TASK on r2SCAN geometries run on rhombohedral InGaZnO4 (R3m) with Si substituting for 11.1% of the Ga (1.4×10²¹ dopants per cm³), ordered uncharged dopants in a crystal with separate gallium and zinc layers, r2SCAN-optimized lattice of the undoped material, spin-orbit effects ignored (remark: not checked against measurements) finished: Ω_cell × rms electron–dopant matrix element Mkk′ for k and k′ 0.73 Å⁻¹ apart at 1.51 eV from the band edge = 21 eV Å³